DFT results

[r²SCAN+D3(BJ)-ATM] Pt3Sn2 [Cmcm], neutral H interstitial, 30-atom cell, Pt-rich: defect formation enthalpy ΔHf = 0.6 eV
[r²SCAN+SOC] monoclinic As2Ga7P3Sb2 [Cm, #8], Sb_P (q = 0) center (site 2 of 3), 42-atom host supercell, chemical potentials taken from the elemental phases (remark: doubtful: it includes the strain energy of another functional's geometry): defect formation enthalpy ΔHf = 0.5 eV
[HSE06] triclinic CuGd2O14S2Te2 [P-1, #2], V_O (q = 0) center (site 3 of 7), 42-atom host supercell, chemical potentials taken from the elemental phases (remark: doubtful: it includes the strain energy of another functional's geometry): defect formation enthalpy ΔHf = 3.1 eV
[HSE06] tetragonal V-Zn compound V8Zn [I4/mmm, #139], v_V (q = 0) center (next to 13 V and 1 Zn), supercell of 27 atoms, under zinc-rich conditions (remark: doubtful: it includes the strain energy of another functional's geometry): defect formation enthalpy ΔHf = 2.7 eV
[PET-OMat-S (machine-learned potential)] tetragonal silver copper tin selenide Ag2CuSnSe4 [I-4, #82], Ag_i (q = 0) center, 32-atom host supercell, chemical potentials taken from the elemental phases: defect formation enthalpy ΔHf = 0.3 eV
[r²SCAN] tetragonal Ba3Ge2Te6 [I4/mmm, #139], V_Te (q = 0) center (6-fold site), 33-atom host supercell, chemical potentials taken from the elemental phases: defect formation enthalpy ΔHf = 0.4 eV
[vdW-DF3-opt2] WMo3Cu2Al10 [Cmmm], neutral Cu vacancy, 32-atom cell, from the pure elements (remark: doubtful: it includes the strain energy of another functional's geometry): defect formation enthalpy ΔHf = 1.4 eV
[PET-MAD-S 1.6 (machine-learned potential)] Zn3SSe2 [Cm], neutral Se vacancy (site 4 of 4), 36-atom cell, from the pure elements: defect formation enthalpy ΔHf = 3.7 eV
[r²SCAN+rVV10] WMo3S4Te4 [Pmm2], neutral Mo vacancy (next to 2 S and 4 Te), 24-atom cell, from the pure elements: defect formation enthalpy ΔHf = 4.1 eV
[HSE06] tetragonal Ba-Ga-Sn compound Ba2Ga3Sn5 [P-4m2, #115], V_Ba (q = 0) center, 30-atom host supercell, chemical potentials taken from the elemental phases (remark: doubtful: it includes the strain energy of another functional's geometry): defect formation enthalpy ΔHf = 2.6 eV
[r²SCAN] tetragonal AsTeY [P4/nmm, #129], As_Te (q = 0) center, 48-atom host supercell, chemical potentials taken from the elemental phases (remark: doubtful: the cells may differ in a second way, such as a distortion that only some of them made, so their differences needn't come from the stated change): defect formation enthalpy ΔHf = 0.8 eV
[mBEEF] tetragonal In-Ga-Sn compound In12GaSn3 [P4/mmm, #123], V_In (q = 0) center (site 3 of 5), 32-atom host supercell, chemical potentials taken from the elemental phases (remark: doubtful: it includes the strain energy of another functional's geometry): defect formation enthalpy ΔHf = 0.1 eV
[r²SCAN+rVV10] tetragonal zirconium lead oxide Zr2PbO2 [I4/mmm, #139], Zr_Pb (q = 0) center, 25-atom host supercell, chemical potentials taken from the elemental phases: defect formation enthalpy ΔHf = 1.6 eV
[LAK] HgMgTe2 [R3m], neutral Te-on-Hg antisite, 28-atom cell, from the pure elements (remark: doubtful: it includes the strain energy of another functional's geometry): defect formation enthalpy ΔHf = 1.4 eV
[PBEsol] CaAg8Zn4 [C2/m], neutral Ca interstitial, 26-atom cell, from the pure elements (remark: doubtful: the cell, or its vacuum, may be too small for this result): defect formation enthalpy ΔHf = 2.1 eV
[r²SCAN] hexagonal Ta-V compound Ta4V3 [P6/mmm, #191], neutral vanadium-on-Ta antisite defect (14-fold site), supercell of 28 atoms, under vanadium-rich conditions: defect formation enthalpy ΔHf = 0.1 eV